Simulation summary

Task: estimate the r²SCAN result for monoclinic In2GaAlSb2As2 in No. 8 (superlattice period 2 + 2).
Answer: average volume per atom 28.7 Å³ per atom

Q: What does r²SCAN give for Ir4In3Pb3 in P2/c (2 + 2 superlattice)?
A: The density of states within about 0.4 eV of the Fermi energy is 0.429 states/eV per atom.

Q: What does BEEF-vdW give for monoclinic NbMoIr2Co4 in No. 5 (superlattice period 2 + 2) (remark: doubtful)?
A: The formation enthalpy is -0.21 eV/atom.

Task: estimate the PBEsol result for monoclinic TiNiGeSi in No. 6.
Answer: computed band-gap energy 0.00 eV